DFT results

amorphous In-Zn oxide (In:Zn = 1:5), O atom (bonded to 1 In and 3 Zn; 3.21 Å from the defect) at an O vacancy (charge +2; the missing O was bonded to 4 Zn; nearest metals Zn at 1.7 Å, Zn at 2.4 Å, Zn at 2.7 Å, Zn at 2.9 Å and In at 3.1 Å) by r2SCAN (remark: such values missed their lab check; a learned potential made the glass; includes a lasting rearrangement of the glass) -> ¹⁷O QCC (C_Q) 2.54 MHz, EFG asymmetry parameter η 0.67
amorphous Ga-Zn-O with Ga:Zn = 2:1, O atom (bonded to 1 Ga and 2 Zn at 1.87 to 1.91 Å), undefected host, quenched structure no. 5 by r2SCAN (remark: such values missed their lab check; a learned potential made the glass) -> ¹⁷O QCC (C_Q) 5.55 MHz, EFG asymmetry parameter η 0.46
amorphous Ga-Zn-O with Ga:Zn = 1:1, O atom (bonded to 1 Ga and 2 Zn; 3.33 Å from the defect) at an O vacancy holding two H (charge 0; as two H on metals; the missing O was bonded to 2 Ga and 1 Zn; nearest metals Ga at 1.8 Å, Ga at 1.9 Å, Zn at 2.4 Å, Zn at 2.6 Å and Ga at 3.4 Å) by r2SCAN (remark: such values missed their lab check; a learned potential made the glass; includes a lasting rearrangement of the glass) -> ¹⁷O QCC (C_Q) 5.12 MHz, EFG asymmetry parameter η 0.45
amorphous-phase InGaZnO4, O atom (bonded to 1 In, 1 Ga and 2 Zn; 3.21 Å from the defect) at an O vacancy with one H 2.3 Å away (charge -1; as H on metal; the missing O was bonded to 1 In and 2 Ga; the metals nearest to the vacant site are Ga at 1.5 Å, Zn at 1.6 Å, Zn at 2.3 Å, Ga at 2.5 Å and Ga at 3.0 Å) by HSE06 on r2SCAN geometries (remark: such values missed their lab check; a learned potential made the glass; metals trap two of the electrons, and in HSE06 such forms are almost never as stable as charge +1) -> ¹⁷O QCC (C_Q) -1.78 MHz